When GaAuTe2 [R-3m, rhombohedral] is calculated with PET-OMAD-S (machine-learned potential), the lowest Γ-point phonon frequency excluding acoustic modes (imaginary reported as negative) is 61.31 1/cm.
When BAlN2 [P-4m2, tetragonal] is calculated with DFT (PBE), the lowest Γ-point phonon frequency excluding acoustic modes (imaginary reported as negative) is 425.0 1/cm, the average high-frequency dielectric constant is 4.833, the static refractive index n(0) averaged over directions is 2.199 and the birefringence (ne − no) is 0.007.
We ran DFT (PBE) on GeTiO4 [F-43m, cubic] (remark: doubtful) and found that its lowest Γ-point phonon frequency excluding acoustic modes (imaginary reported as negative) is -59.35 1/cm.
When aluminum orthoniobate [P-421m, tetragonal] is calculated with PET-OMat-S (machine-learned potential), the lowest Γ-point phonon frequency excluding acoustic modes (imaginary reported as negative) is -126.0 1/cm.